According to HSE06 hybrid DFT, As2 Au4 Mg1 in P42/mnm, no. 136 has a calculated electronic band gap of 0.00 eV.
According to rVV10, PuCo3 in R-3m (remark: doubtful) has a volume of 14.5 Å3/atom.
According to r²SCAN+rVV10, Co1 Mo1 Ru2 in Pmm2, no. 25 has a volume of 13.0 Å3/atom.
At the DFT (PBEsol) level, O9 Sc4 Sr3 in R3, no. 146 shows a formation energy from the elements of -3.36 eV/atom.
According to r²SCAN+D3(BJ), As3 Sb1 Se6 in P21/m, no. 11 (uniaxial [100] strain of +0.8%) has a hole effective mass (harmonic mean over directions) of 0.518 m_0, an energy difference ΔE with respect to the unstrained lattice of 0.131 meV per atom and a uniaxial stress (tension positive) of 0.227 GPa.
At the revM06 level, Au1 La1 O2 in P2/c, no. 13 shows a calculated electronic band gap of 3.61 eV.
According to r2SCAN meta-GGA, copper zinc silicon sulfide in Pc, no. 7 (uniaxial [100] strain of -1.5%) has a hole effective mass (harmonic mean over directions) of 0.869 m_0, an energy difference ΔE with respect to the unstrained lattice of 2.023 meV per atom and a uniaxial stress (tension positive) of -2.360 GPa.
At the DFT-LDA level, Pd6 Ti1 Y2 in P6/mmm, no. 191 (using the Y2TiCu6 cell parameters) shows a density of states N(E) averaged over approximately EF ± 0.2 eV of 1.011 states/eV per atom, a spin polarization around the Fermi energy of 2.96 % and a largest atomic spin magnetic moment of 0.299 Bohr magnetons.
At the HSE06 hybrid DFT level, Ba6 O8 Zr1 in Fm-3m, no. 225 shows a lattice constant a of 10.74 Å, a density ρ of 5.585 g cm⁻³, an avg. NN distance rNN of 2.438 Å, a minimum first-shell distance around Zr of 2.155 Å and a first-shell Zr bond distance (max.) of 2.155 Å.
At the WC level, Ba2 O9 Sr1 Ti3 in Cm, no. 8 (remark: doubtful: it includes the strain energy of another functional's geometry) shows a formation energy from the elements of -3.23 eV/atom.
According to r2SCAN meta-GGA, TiMoTaC3 in C2 has a R at 589 nm of 42.12 %, a n at 589 nm of 2.549, an optical constant k at λ = 589 nm of 2.240, a n at 193 nm of 2.156 and an optical constant k at λ = 193 nm of 2.365.
At the r2SCAN meta-GGA level, CF2O3S2 in P3121 (remark: doubtful: it includes the strain energy of another functional's geometry) shows a formation energy from the elements of -0.96 eV/atom.
According to r²SCAN+rVV10, Bi2 Fe1 Nb6 in P-62m, no. 189 has a density of states N(E) averaged over approximately EF ± 0.2 eV of 0.717 states/eV per atom.
At the r2SCAN meta-GGA level, CsRbNaYCl6 in F-43m shows a volume of 30.4 Å3/atom.
At the DFT-LDA level, CS2 in P42/mnm (at 0.5 GPa) (remark: doubtful) shows a hole effective mass (harmonic mean over directions) of 0.810 m_0.
At the M05-2X level, I2 La2 Pb1 in R-3m, no. 166 (biaxial ε∥ = +0.5%, (001) plane) shows a calculated electronic band gap of 2.78 eV.
At the PET-OMat-S (machine-learned potential) level, Al1 V2 in I4/mmm, no. 139 shows a lowest zone-center optical phonon frequency (negative if imaginary) of 259.5 cm^-1.
According to DFT (PBEsol), K3 Se4 Ta1 in I-42m, no. 121 (remark: doubtful) has a hole effective mass (harmonic mean over directions) of 3.694 m_0.
At the DFT (PBEsol) level, Ag3 Pt1 Zn1 in Cm, no. 8 shows a formation energy from the elements of -0.07 eV/atom.
According to non-SCC DFTB+LJ (tight binding), C18H12F4 in P-1, no. 2 (uniaxial [010] strain of +2%) (remark: doubtful) has a hole effective mass (harmonic mean over directions) of 3.093 m_0.
At the MACE-MPA-0+D3(BJ) (machine-learned potential) level, AgHg2InS4 in Pmn21 (remark: without LO-TO splitting) shows a highest-frequency Γ mode without LO–TO splitting of 301 cm^-1.
According to DFT (PBEsol), Ge2Te2Se in Cmc21 has a formation energy from the elements of -0.09 eV/atom.
According to r2SCAN meta-GGA, Ba1 O1 Se2 Si1 in P212121, no. 19 (using the SrSiOSe2 cell parameters) has a calculated lowest direct bandgap of 3.317 eV.
According to TASK, Cl6 Cs2 Hg1 Pb1 in Fm-3m, no. 225 (uniaxial [111] strain of -2.4%) has a calculated lowest direct bandgap of 2.998 eV.
According to SevenNet-l3i5 (machine-learned potential), Cl6 Cu1 In1 Ti1 in P312, no. 149 (remark: doubtful: the cell is unstable against strain in DFT) has an elastic stiffness coefficient c11 of 27.78 GPa, an elastic stiffness coefficient c12 of 24.22 GPa, an elastic stiffness coefficient c13 of 11.21 GPa, an elastic stiffness coefficient c33 of 18.22 GPa and an elastic stiffness coefficient c44 of 3.82 GPa.
At the rev-vdW-DF2 level, Ge1 Se2 Sn1 in Pm, no. 6 shows a hole effective mass (harmonic mean over directions) of 0.332 m_0.
At the r2SCAN meta-GGA level, Hf4C2AsSe in P-6m2 (-2.25% biaxial strain in the (0001) plane) shows a volume of 15.3 Å3/atom.
At the rVV10 level, C38H40Cl6N6O2S2 in P-1 (at 2 GPa) shows a lowest zone-center optical phonon frequency (negative if imaginary) of 35.51 cm^-1.
At the MS0 level, Ga4 Hg1 P4 Te1 in R3m, no. 160 shows a formation energy from the elements of -0.30 eV/atom.
According to DFT (PBEsol), Ga1 Mg2 O6 V1 in R3, no. 146 has an elastic stiffness coefficient c13 of 85.14 GPa, an elastic stiffness coefficient c33 of 257.7 GPa, an elastic stiffness coefficient c44 of 63.83 GPa, a polycrystalline Poisson's ratio ν (Hill average) of 0.304, a polycrystalline P-wave velocity of 7.650 km/s and an isotropic aggregate VS of 4.056 km/s.
According to DFT (PBEsol), cubic perovskite potassium tantalum oxide (biaxial ε∥ = -2%, (110) plane) has an energy difference ΔE with respect to the unstrained lattice of 13.86 meV per atom and a mean in-plane stress (negative in compression) of -8.814 GPa.
According to MACE-MPA-0 (machine-learned potential), Au1 Ta1 in Cmme, no. 67 (remark: without LO-TO splitting) has a highest-frequency Γ mode without LO–TO splitting of 138 cm^-1.